Mg2Cd2HgTe2Se3 (P1); DFT (PBEsol); highest Γ-point phonon frequency of the simulation cell 281.3 cm-1; E_mix (ref. Mg2Cd2HgTe5 and Mg2Cd2HgSe5, both C2) 17.85 meV/atom
Ba2TiNbS6 (P-3m1); MACE-MPA-0 (machine-learned potential); highest Γ-point phonon frequency of the simulation cell 356.3 cm-1
BaPbTiSnO6 (F-43m); MACE-MPA-0 (machine-learned potential); highest Γ-point phonon frequency of the simulation cell 706.0 cm-1
Cd3F2Br2Cl2 (Fmmm); PET-MAD-S 1.6 (machine-learned potential); highest Γ-point phonon frequency of the simulation cell 516.6 cm-1; E_mix (ref. Cd3F2Br4 and Cd3F2Cl4, both I4/mmm) -1.437 meV/atom
Si4Ge3C (P-43m); PET-OMAD-S (machine-learned potential); highest Γ-point phonon frequency of the simulation cell 572.9 cm-1; E_mix (ref. SiC and SiGe, both F-43m) 223.2 meV/atom
Ca2GaTaO6 (I4/m); DFT (PBEsol); highest Γ-point phonon frequency of the simulation cell 848.2 cm-1
Al4GaP4Sb (Cm); GFN1-xTB (tight binding); highest Γ-point phonon frequency of the simulation cell 427.8 cm-1; E_mix (ref. Ga5P4Sb and Al5P4Sb, both Imm2) -28.46 meV/atom
Sn4Si3GeO16 (Immm); rigid-ion Morse (force field); highest Γ-point phonon frequency of the simulation cell 942.8 cm-1; E_mix (ref. SnGeO4 and SnSiO4, both Cmmm) 4.948 meV/atom
HfTi3O8 (Immm); DFT (PBEsol); highest Γ-point phonon frequency of the simulation cell 801.5 cm-1
Na2AgCuI4 (P-42m); r2SCAN meta-GGA; highest Γ-point phonon frequency of the simulation cell 172.3 cm-1
TlGaTeSe (Ima2); DFT (PBEsol); highest Γ-point phonon frequency of the simulation cell 249.9 cm-1; E_mix (ref. TlGaTe2 and TlGaSe2, both I4/mcm) 12.01 meV/atom
thiospinel CuTi2S4; PET-OMat-S (machine-learned potential); highest Γ-point phonon frequency of the simulation cell 391.9 cm-1